Calculated properties

1. MoO<sub>2</sub>I<sub>2</sub> + HCl → MoO<sub>2</sub>ClI + HI (gas-phase protonolysis): transition-state theory with Eckart tunneling on PBE0-D3(BJ)//ωB97X-D3(BJ) (remark: the same calculation in ωB97M-V missed its lab check on rates) decadic logarithm of the reaction rate constant in cm³ per molecule per second at 100 °C in the high-pressure limit -20.5, decadic logarithm of the reaction rate constant in cm³ per molecule per second at 200 °C in the high-pressure limit -18.9, decadic logarithm of the reaction rate constant in cm³ per molecule per second at 300 °C in the high-pressure limit -17.9, decadic logarithm of the reaction rate constant in cm³ per molecule per second at 400 °C in the high-pressure limit -17.1
2. gas-phase reaction HfCl4 + cyclo[OSiH2OSiH2OSiH2OSiH2] → Hf(OSiH2OSiH2OSiH2OSiH2Cl)Cl3, second reactant: a molecular model of a siloxane ring of four Si; surface modeled: silica: transition-state theory with Eckart tunneling on ωB97M-V//ωB97X-D3(BJ) (remark: not checked against measurements; another of the model's groups binds in the highest saddle, which may lie too low) decadic logarithm of the reaction rate constant in cm³ per molecule per second at 100 °C in the high-pressure limit -19.5, decadic logarithm of the reaction rate constant in cm³ per molecule per second at 200 °C in the high-pressure limit -18.7, decadic logarithm of the reaction rate constant in cm³ per molecule per second at 300 °C in the high-pressure limit -18.1, decadic logarithm of the reaction rate constant in cm³ per molecule per second at 400 °C in the high-pressure limit -17.7
3. gas-phase H<sub>2</sub>O activation by RhCl(CO)<sub>2</sub> through oxidative addition to yield RhH(OH)Cl(CO)<sub>2</sub>: transition-state theory with Eckart tunneling on r2SCAN-D4//ωB97X-D3(BJ) (remark: the same calculation in ωB97M-V missed its lab check on rates; may be far slower at low pressure) decadic logarithm of the reaction rate constant in cm³ per molecule per second at 100 °C in the high-pressure limit -19.9, decadic logarithm of the reaction rate constant in cm³ per molecule per second at 200 °C in the high-pressure limit -18.6, decadic logarithm of the reaction rate constant in cm³ per molecule per second at 300 °C in the high-pressure limit -17.7, decadic logarithm of the reaction rate constant in cm³ per molecule per second at 400 °C in the high-pressure limit -17.0
4. gas-phase silylation Rh(hfac)(CO)2 + Si2H6 → Rh(SiH3)(CO)2 + SiH3OC(CF3)(CHC(CF3)(O)), hfac: hexafluoroacetylacetonate: transition-state theory with Eckart tunneling on PBE0-D3(BJ)//ωB97X-D3(BJ) (remark: not checked against measurements) decadic logarithm of the reaction rate constant in cm³ per molecule per second at 100 °C in the high-pressure limit -28.1, decadic logarithm of the reaction rate constant in cm³ per molecule per second at 200 °C in the high-pressure limit -25.3, decadic logarithm of the reaction rate constant in cm³ per molecule per second at 300 °C in the high-pressure limit -23.4, decadic logarithm of the reaction rate constant in cm³ per molecule per second at 400 °C in the high-pressure limit -22.1
5. ligand-exchange pathway from RhCl(CO)<sub>2</sub> + SiH(CH<sub>3</sub>)<sub>3</sub> to RhH(CO)<sub>2</sub> + SiCl(CH<sub>3</sub>)<sub>3</sub> in the gas phase: transition-state theory with Eckart tunneling on PW6B95-D3(BJ)//ωB97X-D3(BJ) (remark: not checked against measurements; overstated, as the saddle lies below the reactants) decadic logarithm of the reaction rate constant in cm³ per molecule per second at 100 °C in the high-pressure limit -9.6, decadic logarithm of the reaction rate constant in cm³ per molecule per second at 200 °C in the high-pressure limit -10.1, decadic logarithm of the reaction rate constant in cm³ per molecule per second at 300 °C in the high-pressure limit -10.9, decadic logarithm of the reaction rate constant in cm³ per molecule per second at 400 °C in the high-pressure limit -11.5
6. gas-phase silylation Ru(C2H5)Cp(CO)2 + Si2H6 → Ru(SiH3)Cp(CO)2 + SiH3CH2CH3: transition-state theory with Eckart tunneling on ωB97M-V//ωB97X-D3(BJ) (remark: not checked against measurements; part of the path wasn't followed, so the barrier may be higher) decadic logarithm of the reaction rate constant in cm³ per molecule per second at 100 °C in the high-pressure limit -39.5, decadic logarithm of the reaction rate constant in cm³ per molecule per second at 200 °C in the high-pressure limit -34.4, decadic logarithm of the reaction rate constant in cm³ per molecule per second at 300 °C in the high-pressure limit -31.1, decadic logarithm of the reaction rate constant in cm³ per molecule per second at 400 °C in the high-pressure limit -28.7
7. H + AlH(CH<sub>3</sub>)<sub>2</sub> → H<sub>2</sub> + AlH(CH<sub>2</sub>)(CH<sub>3</sub>) (abstraction, gas phase): transition-state theory with Eckart tunneling on r2SCAN-D4//ωB97X-D3(BJ) decadic logarithm of the reaction rate constant in cm³ per molecule per second at 100 °C in the high-pressure limit -10.9, decadic logarithm of the reaction rate constant in cm³ per molecule per second at 200 °C in the high-pressure limit -10.8, decadic logarithm of the reaction rate constant in cm³ per molecule per second at 300 °C in the high-pressure limit -10.7, decadic logarithm of the reaction rate constant in cm³ per molecule per second at 400 °C in the high-pressure limit -10.6
8. ZrF<sub>4</sub> + HI → ZrF<sub>3</sub>I + HF (gas-phase protonolysis): transition-state theory with Eckart tunneling on PW6B95-D3(BJ)//ωB97X-D3(BJ) (remark: the same calculation in ωB97M-V missed its lab check on rates) decadic logarithm of the reaction rate constant in cm³ per molecule per second at 100 °C in the high-pressure limit -17.7, decadic logarithm of the reaction rate constant in cm³ per molecule per second at 200 °C in the high-pressure limit -16.6, decadic logarithm of the reaction rate constant in cm³ per molecule per second at 300 °C in the high-pressure limit -15.9, decadic logarithm of the reaction rate constant in cm³ per molecule per second at 400 °C in the high-pressure limit -15.3
9. HfI<sub>4</sub> + CH<sub>3</sub>OH → Hf(CH<sub>3</sub>O)I<sub>3</sub> + HI (gas-phase protonolysis): transition-state theory with Eckart tunneling on PBE0-D3(BJ)//ωB97X-D3(BJ) (remark: the same calculation in ωB97M-V missed its lab check on rates) decadic logarithm of the reaction rate constant in cm³ per molecule per second at 100 °C in the high-pressure limit -14.3, decadic logarithm of the reaction rate constant in cm³ per molecule per second at 200 °C in the high-pressure limit -14.1, decadic logarithm of the reaction rate constant in cm³ per molecule per second at 300 °C in the high-pressure limit -14.0, decadic logarithm of the reaction rate constant in cm³ per molecule per second at 400 °C in the high-pressure limit -13.9
10. gas-phase reaction Hf(CH3O)3Cp + Si(NH2)4 → Hf(CH3O)2(NH2)Cp + Si(NH2)3(OCH3), second reactant: a molecular model of an amino group; surface modeled: silicon nitride: transition-state theory with Eckart tunneling on PBE0-D3(BJ)//ωB97X-D3(BJ) (remark: not checked against measurements; another of the model's groups binds in the highest saddle, which may lie too low; overstated, as the saddle lies below the reactants) decadic logarithm of the reaction rate constant in cm³ per molecule per second at 100 °C in the high-pressure limit -17.6, decadic logarithm of the reaction rate constant in cm³ per molecule per second at 200 °C in the high-pressure limit -17.5, decadic logarithm of the reaction rate constant in cm³ per molecule per second at 300 °C in the high-pressure limit -17.3, decadic logarithm of the reaction rate constant in cm³ per molecule per second at 400 °C in the high-pressure limit -17.2
11. gas-phase reaction Hf(CH3O)(MeCp)2(CH3) + Si(OH)(NH2)3 → Hf(OSi(NH2)3)(CH3O)(MeCp)(CH3) + MeCpH, second reactant: a molecular model of a silanol on nitride; surface modeled: silicon nitride; MeCpH: 1-methylcyclopentadiene: transition-state theory with Eckart tunneling on PW6B95-D3(BJ)//ωB97X-D3(BJ) (remark: not checked against measurements) decadic logarithm of the reaction rate constant in cm³ per molecule per second at 100 °C in the high-pressure limit -24.0, decadic logarithm of the reaction rate constant in cm³ per molecule per second at 200 °C in the high-pressure limit -22.6, decadic logarithm of the reaction rate constant in cm³ per molecule per second at 300 °C in the high-pressure limit -21.6, decadic logarithm of the reaction rate constant in cm³ per molecule per second at 400 °C in the high-pressure limit -20.9
12. gas-phase reaction MoCl5 + Si(OCH3)(OSiH3)3 → Mo(OSi(OSiH3)3)Cl4 + CH3Cl, second reactant: a molecular model of a methoxy group; surface modeled: silica: transition-state theory with Eckart tunneling on ωB97M-V//ωB97X-D3(BJ) (remark: not checked against measurements) decadic logarithm of the reaction rate constant in cm³ per molecule per second at 100 °C in the high-pressure limit -38.3, decadic logarithm of the reaction rate constant in cm³ per molecule per second at 200 °C in the high-pressure limit -33.8, decadic logarithm of the reaction rate constant in cm³ per molecule per second at 300 °C in the high-pressure limit -30.8, decadic logarithm of the reaction rate constant in cm³ per molecule per second at 400 °C in the high-pressure limit -28.6
13. gas-phase silylation Rh(EtCp)(chd) + SiH4 → Rh(SiH3)(chd) + EtCpH, EtCpH: 1-ethylcyclopentadiene, chd: 1,3-cyclohexadiene: transition-state theory with Eckart tunneling on ωB97M-V//ωB97X-D3(BJ) (remark: not checked against measurements; part of the path wasn't followed, so the barrier may be higher) decadic logarithm of the reaction rate constant in cm³ per molecule per second at 100 °C in the high-pressure limit -33.4, decadic logarithm of the reaction rate constant in cm³ per molecule per second at 200 °C in the high-pressure limit -28.0, decadic logarithm of the reaction rate constant in cm³ per molecule per second at 300 °C in the high-pressure limit -25.2, decadic logarithm of the reaction rate constant in cm³ per molecule per second at 400 °C in the high-pressure limit -23.3
14. the gas-phase ligand exchange SiCl(CH3)3 + AlCl3 → SiCl2(CH3)2 + Al(CH3)Cl2: transition-state theory with Eckart tunneling on CCSD(T)//ωB97X-D3(BJ) (remark: not checked against measurements) decadic logarithm of the reaction rate constant in cm³ per molecule per second at 100 °C in the high-pressure limit -35.5, decadic logarithm of the reaction rate constant in cm³ per molecule per second at 200 °C in the high-pressure limit -31.2, decadic logarithm of the reaction rate constant in cm³ per molecule per second at 300 °C in the high-pressure limit -28.4, decadic logarithm of the reaction rate constant in cm³ per molecule per second at 400 °C in the high-pressure limit -26.4
15. gas-phase oxygen atom transfer reaction MoO<sub>3</sub> + CO → MoO<sub>2</sub> + CO<sub>2</sub>: transition-state theory with Eckart tunneling on PW6B95-D3(BJ)//ωB97X-D3(BJ) (remark: the same calculation in ωB97M-V missed its lab check on rates; in ωB97M-V at 300 °C it's limited by the products' separation, so only an upper bound; part of the path wasn't followed, so the barrier may be higher; needs a change of spin, so may be far slower; overstated, as the saddle lies below the reactants; the pair may be trapped as a complex) log10 of the singlet-channel high-pressure limiting rate coefficient in cm³ molecule⁻¹ s⁻¹ at 100 °C -11.1, log10 of the singlet-channel high-pressure limiting rate coefficient in cm³ molecule⁻¹ s⁻¹ at 200 °C -10.6, log10 of the singlet-channel high-pressure limiting rate coefficient in cm³ molecule⁻¹ s⁻¹ at 300 °C -10.3, log10 of the singlet-channel high-pressure limiting rate coefficient in cm³ molecule⁻¹ s⁻¹ at 400 °C -10.2
16. gas-phase reaction MoOF4 + B(OH)(OSiH3)2 → Mo(OB(OSiH3)2)(OH)F4, second reactant: a molecular model of boron's hydroxyl; surface modeled: silica: transition-state theory with Eckart tunneling on ωB97M-V//ωB97X-D3(BJ) (ωB97X-V for some structures) (remark: not checked against measurements) decadic logarithm of the reaction rate constant in cm³ per molecule per second at 100 °C in the high-pressure limit -31.2, decadic logarithm of the reaction rate constant in cm³ per molecule per second at 200 °C in the high-pressure limit -28.0, decadic logarithm of the reaction rate constant in cm³ per molecule per second at 300 °C in the high-pressure limit -25.8, decadic logarithm of the reaction rate constant in cm³ per molecule per second at 400 °C in the high-pressure limit -24.2
17. the gas-phase ligand exchange Ru(EtCp)(dmpd) + Al(CH3)3 → Ru(EtCp)(CH3) + Al(dmpd)(CH3)2, dmpd: 2,4-dimethylpentadienyl: transition-state theory with Eckart tunneling on r2SCAN-D4//ωB97X-D3(BJ) (remark: not checked against measurements; in ωB97M-V at 300 °C it's limited by the products' separation, so only an upper bound) decadic logarithm of the reaction rate constant in cm³ per molecule per second at 100 °C in the high-pressure limit -45.1, decadic logarithm of the reaction rate constant in cm³ per molecule per second at 200 °C in the high-pressure limit -37.0, decadic logarithm of the reaction rate constant in cm³ per molecule per second at 300 °C in the high-pressure limit -31.7, decadic logarithm of the reaction rate constant in cm³ per molecule per second at 400 °C in the high-pressure limit -28.0
18. the gas-phase silylation HfCl4 + Si2H6 → Hf(SiH3)Cl3 + SiH3Cl: transition-state theory with Eckart tunneling on PBE0-D3(BJ)//ωB97X-D3(BJ) (remark: not checked against measurements) decadic logarithm of the reaction rate constant in cm³ per molecule per second at 100 °C in the high-pressure limit -34.4, decadic logarithm of the reaction rate constant in cm³ per molecule per second at 200 °C in the high-pressure limit -30.1, decadic logarithm of the reaction rate constant in cm³ per molecule per second at 300 °C in the high-pressure limit -27.3, decadic logarithm of the reaction rate constant in cm³ per molecule per second at 400 °C in the high-pressure limit -25.3
19. gas-phase reaction Si(CH3)3(N(CH3)2) + Si(OOH)(OSiH3)3 → Si(CH3)3(OOSi(OSiH3)3) + HN(CH3)2, second reactant: a molecular model of a hydroperoxide; surface modeled: silica: transition-state theory with Eckart tunneling on r2SCAN-D4//ωB97X-D3(BJ) (remark: not checked against measurements; part of the path wasn't followed, so the barrier may be higher; overstated, as the saddle lies below the reactants) decadic logarithm of the reaction rate constant in cm³ per molecule per second at 100 °C in the high-pressure limit -18.0, decadic logarithm of the reaction rate constant in cm³ per molecule per second at 200 °C in the high-pressure limit -18.1, decadic logarithm of the reaction rate constant in cm³ per molecule per second at 300 °C in the high-pressure limit -18.1, decadic logarithm of the reaction rate constant in cm³ per molecule per second at 400 °C in the high-pressure limit -18.1
20. gas-phase reaction HF + SiCl(OSiH3)3 → HCl + SiF(OSiH3)3, second reactant: a molecular model of a chloride; surface modeled: silica: transition-state theory with Eckart tunneling on r2SCAN-D4//ωB97X-D3(BJ) (remark: not checked against measurements) decadic logarithm of the reaction rate constant in cm³ per molecule per second at 100 °C in the high-pressure limit -28.7, decadic logarithm of the reaction rate constant in cm³ per molecule per second at 200 °C in the high-pressure limit -25.6, decadic logarithm of the reaction rate constant in cm³ per molecule per second at 300 °C in the high-pressure limit -23.6, decadic logarithm of the reaction rate constant in cm³ per molecule per second at 400 °C in the high-pressure limit -22.1
21. gas-phase silylation Ir(acac)(CO)2 + SiH2Cl2 → Ir(SiHCl2)(CO)2 + Hacac, Hacac: acetylacetone (enol), acac: acetylacetonate: transition-state theory with Eckart tunneling on ωB97M-V//ωB97X-D3(BJ) (remark: not checked against measurements) decadic logarithm of the reaction rate constant in cm³ per molecule per second at 100 °C in the high-pressure limit -26.5, decadic logarithm of the reaction rate constant in cm³ per molecule per second at 200 °C in the high-pressure limit -24.0, decadic logarithm of the reaction rate constant in cm³ per molecule per second at 300 °C in the high-pressure limit -22.2, decadic logarithm of the reaction rate constant in cm³ per molecule per second at 400 °C in the high-pressure limit -21.0
22. the gas-phase ligand exchange Ru(Me-amd)2(CO)2 + Si2H6 → RuH(Me-amd)(CO)2 + CH3NC(CH3)N(CH3)SiH2SiH3, Me-amd: N,N'-dimethylacetamidinate: transition-state theory with Eckart tunneling on PBE0-D3(BJ)//ωB97X-D3(BJ) (remark: not checked against measurements) decadic logarithm of the reaction rate constant in cm³ per molecule per second at 100 °C in the high-pressure limit -27.2, decadic logarithm of the reaction rate constant in cm³ per molecule per second at 200 °C in the high-pressure limit -24.9, decadic logarithm of the reaction rate constant in cm³ per molecule per second at 300 °C in the high-pressure limit -23.4, decadic logarithm of the reaction rate constant in cm³ per molecule per second at 400 °C in the high-pressure limit -22.3
23. O-transfer channel of the gas-phase RhCl₃ + N₂O reaction leading to RhOCl₃ + N₂: transition-state theory with Eckart tunneling on PW6B95-D3(BJ)//ωB97X-D3(BJ) (remark: the same calculation in ωB97M-V missed its lab check on rates; a ground state's spin is unsure) decadic logarithm of the reaction rate constant in cm³ per molecule per second at 100 °C in the high-pressure limit -27.9, decadic logarithm of the reaction rate constant in cm³ per molecule per second at 200 °C in the high-pressure limit -24.7, decadic logarithm of the reaction rate constant in cm³ per molecule per second at 300 °C in the high-pressure limit -22.5, decadic logarithm of the reaction rate constant in cm³ per molecule per second at 400 °C in the high-pressure limit -21.0
24. TiF<sub>4</sub> + N<sub>2</sub>H<sub>4</sub> → Ti(NH<sub>2</sub>NH)F<sub>3</sub> + HF (gas-phase protonolysis): transition-state theory with Eckart tunneling on PW6B95-D3(BJ)//ωB97X-D3(BJ) (remark: the same calculation in ωB97M-V missed its lab check on rates) decadic logarithm of the reaction rate constant in cm³ per molecule per second at 100 °C in the high-pressure limit -19.2, decadic logarithm of the reaction rate constant in cm³ per molecule per second at 200 °C in the high-pressure limit -18.0, decadic logarithm of the reaction rate constant in cm³ per molecule per second at 300 °C in the high-pressure limit -17.2, decadic logarithm of the reaction rate constant in cm³ per molecule per second at 400 °C in the high-pressure limit -16.7
25. Pt(CH<sub>3</sub>)<sub>2</sub>(CO)<sub>2</sub> + HCl → Pt(CH<sub>3</sub>)Cl(CO)<sub>2</sub> + CH<sub>4</sub> (gas-phase protonolysis): transition-state theory with Eckart tunneling on ωB97M-V//ωB97X-D3(BJ) (remark: this method missed its lab check on rates) decadic logarithm of the reaction rate constant in cm³ per molecule per second at 100 °C in the high-pressure limit -25.6, decadic logarithm of the reaction rate constant in cm³ per molecule per second at 200 °C in the high-pressure limit -23.0, decadic logarithm of the reaction rate constant in cm³ per molecule per second at 300 °C in the high-pressure limit -21.3, decadic logarithm of the reaction rate constant in cm³ per molecule per second at 400 °C in the high-pressure limit -20.0
26. the gas-phase ligand exchange SiCl(CH3)3 + Si2H6 → SiHCl(CH3)2 + CH3SiH2SiH3: transition-state theory with Eckart tunneling on PBE0-D3(BJ)//ωB97X-D3(BJ) (remark: not checked against measurements) decadic logarithm of the reaction rate constant in cm³ per molecule per second at 100 °C in the high-pressure limit -51.6, decadic logarithm of the reaction rate constant in cm³ per molecule per second at 200 °C in the high-pressure limit -43.9, decadic logarithm of the reaction rate constant in cm³ per molecule per second at 300 °C in the high-pressure limit -38.8, decadic logarithm of the reaction rate constant in cm³ per molecule per second at 400 °C in the high-pressure limit -35.3
27. Zn(CH<sub>3</sub>)<sub>2</sub> + HCOOH → Zn(HCOO)(CH<sub>3</sub>) + CH<sub>4</sub> (gas-phase protonolysis): transition-state theory with Eckart tunneling on PBE0-D3(BJ)//ωB97X-D3(BJ) (remark: the same calculation in ωB97M-V missed its lab check on rates) decadic logarithm of the reaction rate constant in cm³ per molecule per second at 100 °C in the high-pressure limit -13.9, decadic logarithm of the reaction rate constant in cm³ per molecule per second at 200 °C in the high-pressure limit -13.9, decadic logarithm of the reaction rate constant in cm³ per molecule per second at 300 °C in the high-pressure limit -13.9, decadic logarithm of the reaction rate constant in cm³ per molecule per second at 400 °C in the high-pressure limit -13.9
28. gas-phase reaction HF + cyclo[OSiH2OSiH2OSiH2] → HOSiH2OSiH2OSiH2F, second reactant: a molecular model of a siloxane ring of three Si; surface modeled: silica: transition-state theory with Eckart tunneling on PBE0-D3(BJ)//ωB97X-D3(BJ) (remark: not checked against measurements) decadic logarithm of the reaction rate constant in cm³ per molecule per second at 100 °C in the high-pressure limit -21.3, decadic logarithm of the reaction rate constant in cm³ per molecule per second at 200 °C in the high-pressure limit -19.5, decadic logarithm of the reaction rate constant in cm³ per molecule per second at 300 °C in the high-pressure limit -18.2, decadic logarithm of the reaction rate constant in cm³ per molecule per second at 400 °C in the high-pressure limit -17.3
29. vapor-phase conversion of IrF<sub>6</sub> to Ir(N(CH<sub>3</sub>)<sub>2</sub>)F<sub>5</sub> by protonolysis with HN(CH<sub>3</sub>)<sub>2</sub> (byproduct HF): transition-state theory with Eckart tunneling on PW6B95-D3(BJ)//ωB97X-D3(BJ) (remark: the same calculation in ωB97M-V missed its lab check on rates; needs a change of spin, so may be far slower; strong spin-orbit coupling is left out) log10 of the second-order rate constant (cm^3 molecule^-1 s^-1) for the S = 3/2 pathway at 100 °C in the infinite-pressure limit -14.8, log10 of the second-order rate constant (cm^3 molecule^-1 s^-1) for the S = 3/2 pathway at 200 °C in the infinite-pressure limit -14.3, log10 of the second-order rate constant (cm^3 molecule^-1 s^-1) for the S = 3/2 pathway at 300 °C in the infinite-pressure limit -13.9, log10 of the second-order rate constant (cm^3 molecule^-1 s^-1) for the S = 3/2 pathway at 400 °C in the infinite-pressure limit -13.6
30. gas-phase reaction Hf(CH3)2Cp2 + C6H5OH → Hf(OC6H5)(CH3)2Cp + CpH, second reactant: a molecular model of a phenolic hydroxyl; surface modeled: an oxidised carbon mask, or a resist: transition-state theory with Eckart tunneling on ωB97M-V//ωB97X-D3(BJ) (remark: not checked against measurements; part of the path wasn't followed, so the barrier may be higher) decadic logarithm of the reaction rate constant in cm³ per molecule per second at 100 °C in the high-pressure limit -25.8, decadic logarithm of the reaction rate constant in cm³ per molecule per second at 200 °C in the high-pressure limit -23.8, decadic logarithm of the reaction rate constant in cm³ per molecule per second at 300 °C in the high-pressure limit -22.5, decadic logarithm of the reaction rate constant in cm³ per molecule per second at 400 °C in the high-pressure limit -21.5
31. gas-phase oxidative addition of H<sub>2</sub>O to Rh(acac) giving RhH(acac)(OH), acac: acetylacetonate: transition-state theory with Eckart tunneling on PW6B95-D3(BJ)//ωB97X-D3(BJ) (remark: the same calculation in ωB97M-V missed its lab check on rates; a ground state's spin is unsure; needs a change of spin, so may be far slower; may be far slower at low pressure) log10 of the singlet-channel high-pressure limiting rate coefficient in cm³ molecule⁻¹ s⁻¹ at 100 °C -14.3, log10 of the singlet-channel high-pressure limiting rate coefficient in cm³ molecule⁻¹ s⁻¹ at 200 °C -14.3, log10 of the singlet-channel high-pressure limiting rate coefficient in cm³ molecule⁻¹ s⁻¹ at 300 °C -14.2, log10 of the singlet-channel high-pressure limiting rate coefficient in cm³ molecule⁻¹ s⁻¹ at 400 °C -14.1
32. gas-phase ligand exchange Ir(acac)(CO)2 + AlH3 → IrH(CO)2 + AlH2(acac), acac: acetylacetonate: transition-state theory with Eckart tunneling on PW6B95-D3(BJ)//ωB97X-D3(BJ) (remark: not checked against measurements; in ωB97M-V at 300 °C it's limited by collisions, so only an upper bound; part of the path wasn't followed, so the barrier may be higher; overstated, as the saddle lies below the reactants) decadic logarithm of the reaction rate constant in cm³ per molecule per second at 100 °C in the high-pressure limit -9.4, decadic logarithm of the reaction rate constant in cm³ per molecule per second at 200 °C in the high-pressure limit -9.4, decadic logarithm of the reaction rate constant in cm³ per molecule per second at 300 °C in the high-pressure limit -9.5, decadic logarithm of the reaction rate constant in cm³ per molecule per second at 400 °C in the high-pressure limit -9.9